Simulation summary

Calculations on Mg on Al's site next to Mg on Al's site in alpha-Al2O3 (R-3c) (in its lowest form at each charge) with HSE (remark: the supercell may bias an open shell's anisotropy; not checked against measurements) yield a transition level above the valence band top at a hydrostatic volume change of -1.5% (0/-1) of 0.852 eV, a transition level above the valence band top at a hydrostatic volume change of +1.5% (0/-1) of 0.868 eV, a transition level above the valence band top at -2% biaxial strain in the (001) plane (0/-1) of 0.809 eV, a transition level above the valence band top at +2% biaxial strain in the (001) plane (0/-1) of 0.736 eV, a transition level above the valence band top at -1% strain under uniaxial stress along [100] in the most favourable orientation (0/-1) of 0.864 eV and a transition level above the valence band top at +1% strain under uniaxial stress along [100] in the most favourable orientation (0/-1) of 0.839 eV. Calculations on O-site F complexed with Hf-site La in monoclinic HfO₂ (in its lowest form at each charge) with HSE (remark: its two charges lie on unlike sites or axes; not checked against measurements) yield a transition level above the valence band top at a hydrostatic volume change of -1.5% (0/-2) of 5.602 eV, a transition level above the valence band top at a hydrostatic volume change of +1.5% (0/-2) of 5.601 eV, a transition level above the valence band top at -2% biaxial strain in the (001) plane (0/-2) of 5.575 eV, a transition level above the valence band top at -1% strain under uniaxial stress along [100] (0/-2) of 5.588 eV and a transition level above the valence band top at +1% strain under uniaxial stress along [100] (0/-2) of 5.590 eV. With HSE, we obtain for N-site As complexed with N-site P in wurtzite GaN (in its lowest form at each charge) (remark: not checked against measurements) a transition level above the valence band top at a hydrostatic volume change of -1.5% (+2/+1) of 1.025 eV, a transition level above the valence band top at a hydrostatic volume change of +1.5% (+2/+1) of 0.985 eV, a transition level above the valence band top at -2% biaxial strain in the (001) plane (+2/+1) of 1.114 eV, a transition level above the valence band top at +2% biaxial strain in the (001) plane (+2/+1) of 0.788 eV, a transition level above the valence band top at -1% strain under uniaxial stress along [100] in the most favourable orientation (+2/+1) of 1.066 eV and a transition level above the valence band top at +1% strain under uniaxial stress along [100] in the most favourable orientation (+2/+1) of 0.992 eV. With HSE, we obtain for Al-site Si complexed with an Al vacancy in zinc-blende AlAs (F4̄3m) (in its lowest form at each charge) (remark: not checked against measurements) a transition level above the valence band top at a hydrostatic volume change of -1.5% (-1/-2) of 1.097 eV, a transition level above the valence band top at a hydrostatic volume change of +1.5% (-1/-2) of 1.114 eV, a transition level above the valence band top at +2% biaxial strain in the (001) plane in the most favourable orientation (-1/-2) of 0.999 eV, a transition level above the valence band top at -1% strain under uniaxial stress along [110] in the most favourable orientation (-1/-2) of 1.068 eV and a transition level above the valence band top at +1% strain under uniaxial stress along [110] in the most favourable orientation (-1/-2) of 1.094 eV. Calculations on O-site S complexed with interstitial H in α-quartz SiO₂ (in its lowest form at each charge) with HSE (remark: not checked against measurements) yield a transition level above the valence band top at a hydrostatic volume change of -1.5% (+1/-1) of 4.997 eV, a transition level above the valence band top at a hydrostatic volume change of +1.5% (+1/-1) of 4.943 eV, a transition level above the valence band top at -2% biaxial strain in the (001) plane (+1/-1) of 5.044 eV, a transition level above the valence band top at +2% biaxial strain in the (001) plane (+1/-1) of 4.895 eV, a transition level above the valence band top at -1% strain under uniaxial stress along [100] in the most favourable orientation (+1/-1) of 4.983 eV and a transition level above the valence band top at +1% strain under uniaxial stress along [100] in the most favourable orientation (+1/-1) of 4.944 eV. With HSE, we obtain for Ga on Si's site next to interstitial Fe in diamond cubic Si (Fd-3m) (in its lowest form at each charge) a transition level above the valence band top at a hydrostatic volume change of -1.5% (+1/0) of 0.217 eV, a transition level above the valence band top at a hydrostatic volume change of +1.5% (+1/0) of 0.257 eV, a transition level above the valence band top at -2% biaxial strain in the (001) plane in the most favourable orientation (+1/0) of 0.116 eV, a transition level above the valence band top at +2% biaxial strain in the (001) plane in the most favourable orientation (+1/0) of 0.106 eV, a transition level above the valence band top at -1% strain under uniaxial stress along [110] in the most favourable orientation (+1/0) of 0.162 eV and a transition level above the valence band top at +1% strain under uniaxial stress along [110] in the most favourable orientation (+1/0) of 0.209 eV. Calculations on N on O's site next to Ti on Hf's site in HfZrO4 (Pc) (an ordered alloy, in its lowest form at each charge) with HSE (remark: its two charges lie on unlike sites or axes; not checked against measurements) yield a transition level above the valence band top at a hydrostatic volume change of -1.5% (+1/-1) of 2.139 eV, a transition level above the valence band top at a hydrostatic volume change of +1.5% (+1/-1) of 2.143 eV, a transition level above the valence band top at -2% biaxial strain in the (001) plane (+1/-1) of 2.150 eV, a transition level above the valence band top at +2% biaxial strain in the (001) plane (+1/-1) of 2.120 eV, a transition level above the valence band top at -1% strain under uniaxial stress along [100] (+1/-1) of 2.152 eV and a transition level above the valence band top at +1% strain under uniaxial stress along [100] (+1/-1) of 2.127 eV. With HSE, we obtain for a substitutional Bi dopant complexed with a substitutional S dopant in diamond-cubic Ge (Fd3̄m) (in its lowest form at each charge) a transition level above the valence band top at a hydrostatic volume change of -1.5% (+1/-1) of 0.679 eV, a transition level above the valence band top at a hydrostatic volume change of +1.5% (+1/-1) of 0.677 eV, a transition level above the valence band top at -2% biaxial strain in the (001) plane in the most favourable orientation (+1/-1) of 0.474 eV, a transition level above the valence band top at +2% biaxial strain in the (001) plane in the most favourable orientation (+1/-1) of 0.440 eV and a transition level above the valence band top at -1% strain under uniaxial stress along [110] in the most favourable orientation (+1/-1) of 0.594 eV. Calculations on Zn-site Re in wurtzite ZnO (P6₃mc) (in its lowest form at each charge) with HSE (remark: not checked against measurements) yield a transition level above the valence band top at a hydrostatic volume change of -1.5% (+3/+2) of 1.941 eV, a transition level above the valence band top at a hydrostatic volume change of +1.5% (+3/+2) of 2.095 eV, a transition level above the valence band top at -2% biaxial strain in the (001) plane (+3/+2) of 1.916 eV, a transition level above the valence band top at +2% biaxial strain in the (001) plane (+3/+2) of 2.158 eV, a transition level above the valence band top at -1% strain under uniaxial stress along [100] in the most favourable orientation (+3/+2) of 1.936 eV and a transition level above the valence band top at +1% strain under uniaxial stress along [100] in the most favourable orientation (+3/+2) of 1.994 eV. Calculations on Al-site Ge complexed with Al-site Mg in wurtzite AlN (P6₃mc) (in its lowest form at each charge) with HSE (remark: the pair may not be bound; not checked against measurements) yield a transition level above the valence band top at a hydrostatic volume change of -1.5% (0/-2) of 5.269 eV, a transition level above the valence band top at a hydrostatic volume change of +1.5% (0/-2) of 5.085 eV, a transition level above the valence band top at -2% biaxial strain in the (001) plane (0/-2) of 5.410 eV, a transition level above the valence band top at +2% biaxial strain in the (001) plane (0/-2) of 4.905 eV, a transition level above the valence band top at -1% strain under uniaxial stress along [100] in the most favourable orientation (0/-2) of 5.224 eV and a transition level above the valence band top at +1% strain under uniaxial stress along [100] in the most favourable orientation (0/-2) of 5.127 eV. Calculations on O-site C complexed with Ga-site Zr in β-Ga₂O₃ (in its lowest form at each charge) with HSE (remark: the pair may not be bound; its two charges lie on unlike sites or axes; not checked against measurements) yield a transition level above the valence band top at a hydrostatic volume change of -1.5% (+1/-1) of 3.302 eV, a transition level above the valence band top at a hydrostatic volume change of +1.5% (+1/-1) of 3.196 eV, a transition level above the valence band top at -2% biaxial strain in the (001) plane (+1/-1) of 3.172 eV, a transition level above the valence band top at +2% biaxial strain in the (001) plane (+1/-1) of 3.212 eV, a transition level above the valence band top at -1% strain under uniaxial stress along [100] (+1/-1) of 3.220 eV and a transition level above the valence band top at +1% strain under uniaxial stress along [100] (+1/-1) of 3.273 eV.